Simulation summary

According to r2SCAN meta-GGA, orthorhombic RbLiCl2 in Cmcm has a volume of 26.8 Å³ per atom.
According to r2SCAN meta-GGA, CsRb2 in P63/mmc (wavelength: 633, thickness: 10) has a least plasma energy over polarisations of 3.17 eV, a ratio of the second-greatest to the greatest of the three principal plasma energies of 1, a width of the clear window above the lowest plasmon of 13.09 eV, a reflectance at 633 nm of 72 %, a plasmonic quality −ε1/ε2 at 633 nm of 2.78 and a lightness L* of 85.
At the r2SCAN+rVV10 level, monoclinic LiIn3Bi in Cm shows a net magnetic moment of 0.00 μB per atom.
According to r2SCAN+rVV10, rhombohedral Sn2SeBr2 in R-3m has a volume of 30.9 Å³ per atom.
At the r2SCAN+rVV10 level, Rb2GeBr2Cl2 in Fmm2 shows a net magnetic moment of 0.00 μB per atom.
At the r2SCAN meta-GGA level, cubic Ca3Be3W2O12 in Ia-3d shows a volume of 10.5 Å³ per atom.
At the r2SCAN meta-GGA level, KNaCu4S4 in P2/m shows a width of the clear window above the lowest plasmon of 0.19 eV, a width of the hyperbolic range of photon energy of 1.39 eV, a chroma C* of 28, a lightness L* of 45, a redness a* of 22 and a yellowness b* of 17.
According to r2SCAN meta-GGA, orthorhombic SbI2F in Imm2 has a calculated Kane energy of the transition across the least direct gap of 1.45 eV.